With LDA on r²SCAN+rVV10 geometries, we obtain for a substrate-free HfO2 film with a thickness of 7 cation layers, cut parallel to the (100) plane of the polar Pca21 crystal (polar along c, both faces bare) (remark: not checked against measurements) a surface energy (mean of both faces) of 1.91 J/m², an energy relative to the bulk monoclinic (P21/c) phase of 479.6 meV per cation, an energy of the crystal that it was cut from relative to the bulk monoclinic (P21/c) phase of 48.6 meV per cation and a magnitude of the difference between its faces' vacuum levels of 0.01 eV.